monoclinic SnHf3O8 in C2/m
functional: r2SCAN+rVV10
calculated Eg (direct): 3.147 eV

cobalt chloride (CoCl2), 2D form, ε_biax = +1.2% in plane
functional: GGA-PBE
lowest zone-center optical phonon frequency (negative if imaginary): 148.1 cm-1

titanium nitride (TiN), biaxial ε∥ = +1.5%, (001) plane
functional: optB88-vdW
D(E) averaged from about 0.2 eV below to about 0.2 eV above EF: 0.452 states/eV per atom
mean Fermi velocity ⟨vF⟩: 6.621 10⁵ m/s
energy relative to the unstrained structure: 8.180 meV per atom
⟨σ∥⟩ (tension positive): 8.943 GPa

CoPd2NiGe4 in Pm, +1% biaxial strain in the (001) plane
functional: GGA-PBEsol
volume per atom: 14.5 A^3/atom

A15 V3As
functional: GGA-PBE
volume per atom: 13.2 A^3/atom

LiAlHf2O6 in P4/mmm
functional: GGA-PBE
ρ: 6.149 g/cm³
mean distance to the closest neighbouring atom: 2.163 Å
a: 4.026 Å
unit cell dimension c: 8.112 Å
average of the 6 shortest interatomic distances from the Hf site: 2.038 Å

rhombohedral ordered Mg0.5Zn0.5O in R-3m, -1% [0001] uniaxial strain
functional: PBEsol+D3
volume per atom: 9.4 A^3/atom

trigonal Ag2CuSn in P3m1, 8 GPa
functional: r²SCAN
volume per atom: 16.8 A^3/atom

orthorhombic BiVSe4 in Cmcm
functional: PET-OMat-S (machine-learned potential)
volume per atom: 32.1 A^3/atom

tetragonal Fe6PtNi in P4/mmm, biaxial ε∥ = +2%, (001) plane
functional: GGA-PBEsol
calculated E_gap: 0.00 eV

orthorhombic Sc3Fe4Si4 in Immm
functional: GGA-PBE
net spin moment: 0.00 μB per atom

orthorhombic ordered Hf0.5Ti0.5Si in Cmmm, 20 GPa
functional: GGA-PBEsol
volume per atom: 13.8 A^3/atom